Simulation summary

compound & space group & system & expt. & functional & result \\
\hline
orthorhombic PbSn$_2$HgS$_4$ & Cmmm & - & - & PET-MAD-S 1.6 (machine-learned potential) & bulk modulus 59 GPa \\
monoclinic Al$_3$AsS$_3$ & Cm & - & - & PBEsol & theoretical band gap 1.32 eV \\
tetragonal ZrNbTa$_2$Ge$_2$ & P4mm & - & - & PET-OMat-S (machine-learned potential) & formation energy -0.47 eV/atom \\
InSbSe2 & C2/c & - & - & PBEsol & formation energy -0.23 eV/atom \\
tetragonal FeSn$_4$ & P4/mcc & - & - & HSE06 & formation energy 0.34 eV/atom \\
In5PAs4 & I-4 & at 3 GPa & - & HSE12 & theoretical band gap 1.09 eV \\
rhombohedral NaScPb$_2$O$_6$ & R3 & - & - & HSE06 & formation energy -1.68 eV/atom \\
trigonal In$_5$SbS$_4$Te$_5$ & P3m1 & - & - & HSE06+D3(BJ) & theoretical band gap 0.00 eV \\
α-MnMoO4-type CrVO$_4$ & - & - & CrVO4 (CrVO4 type, Cmcm): ordered moment = 2.1 μB (for Cr, neutron diffraction) & LDA+U & largest spin moment on one atom 2.749 μB \\
Ti2ZrMoS8 & P2/m & -2.25% uniaxial strain along [100] & - & HSE12 & theoretical band gap 0.00 eV \\
hexagonal Ti$_4$GaC$_2$O & P$\bar{6}$m2 & - & - & MACE-MPA-0 (machine-learned potential) & bulk modulus 152 GPa \\
TiNb2Ru4Al & R-3m & +2% biaxial strain in the (0001) plane & - & HSE06 & theoretical band gap 0.00 eV \\